crystal	symmetry	functional	volume by a learned potential, on a structure that it relaxed and DFT didn't [Å³ per atom]	formation energy by a learned potential, on a structure that it relaxed and DFT didn't [eV per atom]	energy above rivals by a learned potential, on a structure that it relaxed and DFT didn't [meV per atom]
MgIr₂Ga₂Sn	P6₃/mmc, no. 194	a learned potential, on a structure that the potential relaxed and DFT didn't	16.26	-0.348	136
IrAl₄	C2/c, no. 15	a learned potential, on a structure that the potential relaxed and DFT didn't	16.39	-0.482	109
NaCa₂Au₂	P4/mbm, no. 127	a learned potential, on a structure that the potential relaxed and DFT didn't	25.49	-0.536	37
Sc₂BS	R3̄m, no. 166	a learned potential, on a structure that the potential relaxed and DFT didn't	16.13	-1.191	217
BaNbN₂	P4/nmm, no. 129	a learned potential, on a structure that the potential relaxed and DFT didn't	16.82	-1.029	140
VBNF₃	P312, no. 149	a learned potential, on a structure that the potential relaxed and DFT didn't	11.83	-2.447	104
Zr₂CuAu₃	P4mm, no. 99	a learned potential, on a structure that the potential relaxed and DFT didn't	17.45	-0.487	46
AgScSe₂	P3̄1m, no. 162	a learned potential, on a structure that the potential relaxed and DFT didn't	21.05	-1.188	87
Hg₂In₃	I4̄3d, no. 220	a learned potential, on a structure that the potential relaxed and DFT didn't	26.47	0.051	86
PtWO₄	Cmmm, no. 65	a learned potential, on a structure that the potential relaxed and DFT didn't	13.81	-1.355	269
W₂Tc₃Al	P4/mmm, no. 123	a learned potential, on a structure that the potential relaxed and DFT didn't	14.66	-0.215	-14
Ba₆Ga₂ON₅H₂F	P1, no. 1	a learned potential, on a structure that the potential relaxed and DFT didn't	18.54	-1.189	64